DFT results

* YAlSn2 (space group P4/mmm), neutral H interstitial, 32-atom cell: r²SCAN largest shift of a host atom 0.347 Å
* Ca$_8$PdAu$_5$ (space group I$\bar{4}$, no. 82), neutral point defect $\mathrm{Ca_{i}}$, 28-atom supercell: r²SCAN largest shift of a host atom 1.858 Å
* VNbO$_4$ (space group Pmma, no. 51), neutral interstitial vanadium, 24-atom supercell: r²SCAN largest shift of a host atom 1.099 Å
* RbLiTe (space group P4/nmm, no. 129), neutral point defect $\mathrm{H_{i}}$, 48-atom supercell: HSE06 largest shift of a host atom 0.015 Å
* Mg$_6$Y$_2$Zr (space group P6/mmm, no. 191), neutral point defect $\mathrm{H_{i}}$, 27-atom supercell: PBEsol largest shift of a host atom 0.081 Å
* LiSr4Fe3O12 (space group Im-3m), neutral O interstitial, 40-atom cell: r²SCAN largest shift of a host atom 0.328 Å
* Sb6SSe3Te5 (space group P1), neutral Te interstitial, 30-atom cell: r2SCAN+D3(BJ) largest shift of a host atom 1.639 Å
* Ge$_7$S$_2$Se$_3$Te$_2$ (space group Cm, no. 8), neutral point defect $\mathrm{F_{i}}$, 42-atom supercell: r²SCAN largest shift of a host atom 0.875 Å
* SrCaU$_2$O$_8$ (space group P2/m, no. 10), neutral point defect $\mathrm{Va_{O}}$ (site 3 of 4), 24-atom supercell: PBEsol largest shift of a host atom 2.478 Å
* monoclinic tungsten diphosphide, neutral point defect $\mathrm{Cu_{i}}$, 36-atom supercell: r²SCAN largest shift of a host atom 0.274 Å
* Ta$_2$V$_3$Co (space group R$\bar{3}$m, no. 166), neutral point defect $\mathrm{N_{i}}$, 24-atom supercell: r²SCAN largest shift of a host atom 0.393 Å
* TiCu$_2$Ge (space group P4/mmm, no. 123), neutral point defect $\mathrm{O_{i}}$, 32-atom supercell: r²SCAN largest shift of a host atom 0.251 Å